## nickel(II) telluride (R-3m, #166)
r2SCAN+D3(BJ) results
remark: without LO-TO splitting
highest-frequency Γ mode without LO–TO splitting: 248 cm^-1

## Al4AsS3 (I4/mmm, #139), under uniaxial strain of +3.6% in the [001] direction, other dimensions fixed
HSEsol results
remark: without LO-TO splitting
highest-frequency Γ mode without LO–TO splitting: 299 cm^-1

## TiAu4 (I4/m), +0.8% biaxial strain in the (110) plane
PBEsol results
remark: without LO-TO splitting
highest-frequency Γ mode without LO–TO splitting: 204 cm^-1

## orthorhombic TiPd martensite
HSE12 results
remark: without LO-TO splitting
highest-frequency Γ mode without LO–TO splitting: 248 cm^-1